{"compound": "low quartz (SiO2)", "system": "C_{O}-C_{Si} associate, charge +1, spin 1/2, about C1 symmetry, nucleus: Si with 4 O at 1.59 to 1.70 Å, 4.01 Å from the atom with the most spin", "method": "PBEsol on HSE06 geometries", "spin-up minus spin-down electron count in the atom's Voronoi cell [electrons]": 0.004}
{"compound": "Heusler InCu2Sc", "space_group": "Fm-3m", "method": "LAK", "remark": "not checked against measurements", "ballistic conductance per unit area across the (001) plane [×10¹⁵ S/m²]": 0.513, "ballistic conductance per unit area across the (110) plane [×10¹⁵ S/m²]": 0.527, "ballistic conductance per unit area across the (111) plane [×10¹⁵ S/m²]": 0.562, "ballistic conductance per area, mean over all planes [×10¹⁵ S/m²]": 0.537}
{"compound": "wurtzite Zn0.67Mg0.33O with indium substituted on 8.33% of cation sites and a compensating cation-vacancy concentration of 4.17% of cation sites", "system": "zero external stress, random alloy modelled by one Zn26Mg16In4O48 SQS", "method": "r²SCAN+rVV10", "cell volume per cation [Å3]": 23.66, "c/a ratio": 1.481, "ū (cell-averaged internal parameter)": 0.4153}
{"compound": "ruthenium atom replacing molybdenum in a free-standing 2H-MoS2 monolayer", "method": "r²SCAN+rVV10", "remark": "a lower bound, as the guest's own compounds aren't counted; not checked against measurements", "E_f(q = 0), Mo-rich, μ_Ru = μ(hcp Ru) [eV]": 3.01, "E_f(q = 0), S-rich, μ_Ru = μ(hcp Ru) [eV]": 0.24}
{"compound": "amorphous oxide of In and Zn in the atomic ratio 1:1", "system": "O atom (bonded to 1 In and 3 Zn; 3.34 Å from the defect) at an O vacancy (charge 0; the missing O was bonded to 1 In and 3 Zn; nearest metals Zn at 1.4 Å, Zn at 1.8 Å, Zn at 1.9 Å, In at 2.3 Å and Zn at 3.0 Å)", "method": "LAK on r²SCAN geometries", "remark": "such values missed their lab check; a learned potential made the glass", "¹⁷O quadrupole coupling constant (C_Q) [MHz]": 2.08}
{"compound": "amorphous Ga2O3", "system": "defect-free, quenched sample 3", "method": "HSE06 ΔSCF on r²SCAN geometries", "remark": "such values missed their lab check; a learned potential made the glass", "shift in the mean binding-energy separation (O 1s minus Ga 2p) with respect to crystalline β-Ga2O3 [eV]": -0.09}
{"compound": "bare Ru(0001) slab", "system": "S atom (in C2H5S; bonded to C, and to 3 Ru of the surface) of the adsorbed product of the step EtSH → SEt* + H* (EtSH dissociates at a bond to H), adsorbate coverage of 0.99 per nm²", "method": "r²SCAN ΔSCF on r²SCAN+rVV10 geometries", "remark": "not checked against measurements; the product may have lower forms", "core-level S 2p3/2 binding-energy shift (relative to S bonded to H and C in gaseous EtSH, after adding the adsorbate-free surface's work function) [eV]": -1.33, "initial-state part of the S 2p3/2 shift (relative to S bonded to H and C in gaseous EtSH, after adding the adsorbate-free surface's work function) [eV]": 2.48, "final-state (screening) part of the S 2p3/2 shift (relative to S bonded to H and C in gaseous EtSH, after adding the adsorbate-free surface's work function) [eV]": -3.81}
{"compound": "4H-SiC", "space_group": "P63mc", "system": "Cr on Si's site, 4H polytype, charge -1, spin 3/2, on the quasi-cubic site of Si, about Cs symmetry, nucleus: C with 3 Si at 1.82 to 1.85 Å and 1 Cr at 2.03 Å, 2.03 Å from the atom with the most spin", "method": "r²SCAN on HSE06 geometries", "remark": "in a test radical the isotropic part was over 25% off the all-electron value", "isotropic HFCC for ¹³C [MHz]": -8.70, "dipolar ¹³C hyperfine coupling constant T (A∥ = a_iso + 2T) [MHz]": 1.61}
{"compound": "hydroxylated α-Al2O3(0001) surface with 15.3 bridging OH groups per nm²", "system": "C atom (in C2H6Al; bonded to 3 H and Al; one of 2 alike) of the adsorbed product of the step O-H* + AlMe3 → O-AlMe2* + CH4, adsorbate coverage of 0.73 per nm²", "method": "r²SCAN ΔSCF on r²SCAN+rVV10 geometries", "remark": "not checked against measurements; the product may have lower forms", "chemical shift of the carbon 1s binding energy relative to carbon bound to 3 H and Al in vapour-phase trimethylaluminium [eV]": -2.50, "C 1s XPS binding energy shift due to initial-state effects, relative to C attached to 3 H and Al in trimethylaluminum (TMA) vapor [eV]": -1.62, "final-state (screening) part of the C 1s shift (relative to C bonded to 3 H and Al in gaseous AlMe3) [eV]": -0.88}
{"compound": "reaction Ir(acac)(CO)2* → Ir(CH3C(O)CHC(CH2)O)(CO)2* + H* on Si-terminated IrSi(011) (axes b < a < c)", "system": "acac: acetylacetonate", "method": "r²SCAN+rVV10//rev-vdW-DF2", "remark": "the same calculation in rev-vdW-DF2 missed its lab check", "activation barrier relative to the adsorbed reactant [eV]": 0.35, "ETS relative to the gas-phase reactant [eV]": -3.00}
{"compound": "polar orthorhombic (Pca21) ZrO2 with Y on 6.25% of the cation sites, compensating vacancies on 1.56% of the O sites and uncompensated vacancies on 1.56% of the O sites", "system": "stress-free, one quasi-random Zr30Y2O62 cell", "method": "hybrid DFT (HSE06)", "remark": "not checked against measurements", "lattice constant a [angstrom]": 5.272, "lattice parameter b [angstrom]": 5.070, "c-axis length [angstrom]": 5.105}
{"compound": "zinc-blende AlP", "space_group": "F-43m", "system": "Fe_{Al}", "method": "r²SCAN with HSE06 band edges", "remark": "a further charge may be stable; this method missed its lab check", "max. stable charge state q [e]": 0.00, "lower limit of the stable charge states [e]": -1}